DFT-LDA run on Re2SSe2Te (space group P3m1) finished: V/N = 19.4 A^3/atom
DFT (PBE) run on monoclinic Pb4SSeTe2 (space group P2/m) finished: V/N = 31.8 A^3/atom
DFT (PBE) run on tetragonal K5NBr2 (space group P4/mmm), on the lattice of K5NI2 (remark: doubtful) finished: DOS near EF (about ±0.2 eV) = 0.251 states/eV per atom
HSE03 run on WMoO6, two-dimensional crystal, +1.5% biaxial strain in its plane (remark: doubtful) finished: ionization potential = 9.21 eV